HSE predicts that an interstitial hydrogen atom complexed with tantalum on the hafnium site (H_i–Ta_Hf) in HZO in No. 7 (net magnetization 0 μB (q = 0), 1 μB (q = -1), metastable geometry for q = -1) (remark: the host also self-traps holes; such values missed their lab check) has an emission width at 0 K (hole capture at charge -1) of 0.54 eV. optB88-vdW on rev-vdW-DF2 geometries predicts that an ordered monolayer of the thiol C2H6S (R-SH → RS* + ½ H2, R = ethyl) on bare NiAl(110) (3.46 molecules per nm², 2 per cell) (remark: this kind of calculation missed its lab check; such changes were mostly too negative; noisy by about 0.05 eV) has a change in work function on coating of -1.53 eV.